Within HSE06-D3(BJ) on r²SCAN+rVV10 geometries, one C atom on free-standing monolayer 1H-MoS2 with one S vacancy in the upper face (where it lands from below) (remark: bonds of the sheet break open) is found to have a computed zone-center energy gap in a periodic sheet of 80 atoms of 1.82 eV.
Within HSE06-D3(BJ) on r²SCAN+rVV10 geometries, one C atom on free-standing single-layer 1H-WSe2 with an opposite-face Se divacancy of minimal separation (position: landing site) is found to have a computed zone-center energy gap in a periodic sheet of 79 atoms of 1.64 eV.
H/h-BN (one atom on a free-standing monolayer with a single N vacancy) (landing site on approach from the upper side, the relaxed defect's two faces being inequivalent) was studied in HSE06-D3(BJ) on r²SCAN+rVV10 geometries, where its computed zone-center energy gap in a periodic sheet of 71 atoms equals 4.95 eV.
one Br atom on free-standing monolayer 1H-MoS2 with one S vacancy in the upper face (where it lands from above) was studied in r²SCAN+rVV10, where its computed zone-center energy gap in a periodic sheet of 80 atoms equals 0.45 eV.